## monoclinic SnTiO₃ (P2₁/m, monoclinic), (010) face, 5.6 Å film
r2SCAN+rVV10 results
theoretical lowest direct band-gap energy E_dir: 2.616 eV

## monoclinic Al₂PN (Cm, monoclinic), (010) face, 15.6 Å film
HSE06@PBE results
theoretical lowest direct band-gap energy E_dir: 3.433 eV

## ZnBi2O6 (P-31m), (11-20) surface, 10.9 Å film
optPBE-vdW results
theoretical lowest direct band-gap energy E_dir: 0.821 eV
measured: ZnBi2O6 (P42/mnm): band gap 1.8 eV (approximate, n-type conductor)

## rhombohedral AgSnCl₃ (R3̄, rhombohedral)
HSE06 hybrid DFT results
theoretical lowest direct band-gap energy E_dir: 3.901 eV